DFT results

glassy La<sub>0.37</sub>Hf<sub>0.34</sub>Al<sub>0.29</sub>O<sub>x</sub> / r2SCAN+rVV10 (remark: a learned potential made the glass) / average Born effective charge of Al 2.80 e / average Born effective charge of Hf 4.73 e / average Born effective charge of La 4.11 e / average Born effective charge of O -2.36 e